Simulation summary

Bi1 Br6 Cs2 In1 in Fm-3m by r2SCAN0 => calculated minimum direct band gap 2.084 eV
W3Mo2Ru5 in P4/mmm by r2SCAN => mean atomic volume 14.7 Å³ per atom
beta-Ge3N4 in P63/m, +3% biaxial strain in the (11-20) plane by HSE06 => CBM effective mass 0.25 mₑ
Ga3 O2 Y6 in I4/mmm by HSE06 => C33 135.3 GPa, C44 31.67 GPa, VRH Poisson's ratio 0.265, longitudinal sound speed in the polycrystalline material 5.051 km/s, vt (polycrystal) 2.858 km/s, θD from the mean sound velocity 335.4 K
Pb4Sn2S3Te3 in P3m1 by PET-OMAD-S (machine-learned potential) => C44 43.18 GPa, VRH Poisson's ratio 0.295, longitudinal sound speed in the polycrystalline material 3.219 km/s, vt (polycrystal) 1.736 km/s, θD from the mean sound velocity 188.5 K
rock-salt SrO in Fm-3m, +3% biaxial strain in the (110) plane, other dimensions held by TASK => mh* (harmonic average over directions) 1.018 mₑ
Lu1 P1 Y1 in P4/nmm by r2SCAN => mean atomic volume 22.4 Å³ per atom
Mg2 O4 Pb1 in C2/m by PBEsol => total (electronic + ionic) dielectric constant 14.4